[r²SCAN] monoclinic MgV₂O₆ (C2/m, no. 12), -1.2% uniaxial strain along [100] (remark: doubtful: a label or description may not fit the structure that was computed): static dielectric constant ε0 = 11.6